DFT results

Q: What does PBEsol give for YSc$_5$N$_6$ in C2/m (+1% uniaxial deformation along [100])?
A: The average volume per atom is 11.8 Å³/atom.